Simulation summary

the aqueous cleavage of the Mo-O bond of MoO2(OH)-OMoO2OH (a cluster model of MoO3) by HF2⁻, no further explicit waters, etchant at 1 mol/L, an alternative to the lowest path found, a path on which the metal first binds the new group | r2SCAN-D4/SMD//B3LYP-D4 (remark: this method missed its lab check; the metal has fewer neighbors than in many solids, so may react far more easily than its film; the metal may hold too few waters; with so few waters the barrier may be far off; ωB97M-V's barriers on metals are below measured ones; forms with a further bridge, which can be much lower, were left out) | Gibbs energy of activation at 25 °C taken as the largest increase from the reactants or any preceding minimum 31.4 kJ/mol
platinum at the commensurate interface between Cu(111) and the Ta-terminated (0001) surface of trigonal Ta₂N, 0.72 nm² of interface per solute atom, surface cell ratio 13:9, relative rotation 13.9°, residual Ta₂N strain -1.2% / -1.2% | RPBE (remark: the same calculation in r2SCAN missed its lab check; an idealized interface, with no sites tried inside the Ta2N; the conductor would break within itself first) | ΔW_sep per solute atom (Rice-Wang), solute on the Cu fracture surface, negative for embrittlement 0.25 eV